Calculated properties

Na₃NbSe₄ [P4̄2₁c, No. 114], (101)-oriented surface, against: InP
functional: band alignment (HSE06, as a correction to r2SCAN+rVV10)
remark: about 1.5 eV less on a face of like energy
conduction-band discontinuity with respect to InP (HSE06 hybrid functional, lowest-energy surface): 1.37 eV